Simulation summary

[B3LYP-D4/C-PCM with no outer waters] AsO(C6H4O2)⁻ (aq), trigonal pyramidal, singlet, ligand bound by 2 phenolic O; ligand, in any protonation state: catecholate: zero-point vibrational energy (ZPVE) = 234.4 kJ/mol, As coordination number = 3
[B3LYP-D4/C-PCM with no outer waters] [Ag(C2O4)2]3- (solvent: water), roughly T-shaped, singlet, ligand bound by 3 carboxyl O; ligand, in any protonation state: oxalate: zero-point vibrational energy (ZPVE) = 129.2 kJ/mol, Ag coordination number = 3